1. KNa2In3Cl6 (space group C2/m, no. 12): r2SCAN+rVV10 electron density of states mass 1.9 m_e, effective density of conduction states at 300 K 6.6e+19 per cm³, distance to the next conduction band 0.30 eV, hole mass 6.7 m_e, hole density of states mass 9.0 m_e, effective density of valence states at 300 K 6.8e+20 per cm³
2. Cs2CaTa6Cl18 (space group R-3, no. 148): r2SCAN meta-GGA electron density of states mass 16 m_e, effective density of conduction states at 300 K 1.7e+21 per cm³, distance to the next conduction band 0.00 eV, hole mass 8.6 m_e, hole density of states mass 5.4 m_e, effective density of valence states at 300 K 3.2e+20 per cm³
3. KNiGa2(PO4)3·2H2O (space group C2/c): r2SCAN+U electron density of states mass 18 m_e, effective density of conduction states at 300 K 1.8e+21 per cm³, distance to the next conduction band of its spin 0.00 eV, distance to the conduction bottom of the other spin 0.18 eV, hole mass 5.8 m_e, hole density of states mass 3.6 m_e
4. distrontium cuprate (space group Immm, no. 71): r2SCAN meta-GGA electron density of states mass 5.8 m_e, effective density of conduction states at 300 K 3.5e+20 per cm³, distance to the next conduction band of its spin 1.27 eV, hole mass 0.78 m_e, hole density of states mass 4.6 m_e, effective density of valence states at 300 K 2.5e+20 per cm³
5. Rb3Mg2SnF9 (space group P-3m1, no. 164): r2SCAN meta-GGA electron density of states mass 10 m_e, effective density of conduction states at 300 K 8.1e+20 per cm³, distance to the next conduction band 0.20 eV, hole mass 5.1 m_e, hole density of states mass 11 m_e, effective density of valence states at 300 K 9.7e+20 per cm³
6. BiIn2Se4 (space group P4/nnc, no. 126): r2SCAN+rVV10 electron density of states mass 0.98 m_e, effective density of conduction states at 300 K 2.4e+19 per cm³, distance to the next conduction band 0.12 eV, hole mass 1.6 m_e, hole density of states mass 3.3 m_e, effective density of valence states at 300 K 1.5e+20 per cm³
7. ZnAu2(CN)8·8H2O (space group P-1, no. 2): r2SCAN+rVV10 electron density of states mass 4.6 m_e, effective density of conduction states at 300 K 2.5e+20 per cm³, distance to the next conduction band 0.11 eV, hole mass 37 m_e, hole density of states mass 14 m_e, effective density of valence states at 300 K 1.4e+21 per cm³
8. Pb3Se2S (space group Immm, no. 71): r2SCAN+rVV10 electron density of states mass 0.41 m_e, effective density of conduction states at 300 K 6.6e+18 per cm³, distance to the next conduction band 1.16 eV, hole mass 0.15 m_e, hole density of states mass 0.34 m_e, effective density of valence states at 300 K 5e+18 per cm³
9. Zr2RuPdBi2 (space group I-42d): r2SCAN meta-GGA electron density of states mass 1.2 m_e, effective density of conduction states at 300 K 3.3e+19 per cm³, distance to the next conduction band 0.00 eV, hole mass 0.59 m_e, hole density of states mass 1.4 m_e, effective density of valence states at 300 K 4.1e+19 per cm³
10. EuCuScS3 (space group Cmcm, no. 63): r2SCAN meta-GGA electron density of states mass 1.3 m_e, effective density of conduction states at 300 K 3.8e+19 per cm³, distance to the next conduction band of its spin 0.21 eV, hole density of states mass 34 m_e, effective density of valence states at 300 K 5e+21 per cm³, distance to the next valence band of its spin 0.00 eV
11. CuMnScSe3 (space group P2_1/m, no. 11): r2SCAN meta-GGA electron density of states mass 0.70 m_e, effective density of conduction states at 300 K 1.5e+19 per cm³, distance to the next conduction band of its spin 0.17 eV, hole mass 0.91 m_e, hole density of states mass 2.4 m_e, effective density of valence states at 300 K 9.2e+19 per cm³
12. ordered WTe1.5Se0.5 (space group P-6m2, no. 187): r2SCAN+rVV10 electron density of states mass 0.94 m_e, effective density of conduction states at 300 K 2.3e+19 per cm³, distance to the next conduction band 0.96 eV, hole mass 0.74 m_e, hole density of states mass 1.2 m_e, effective density of valence states at 300 K 3.1e+19 per cm³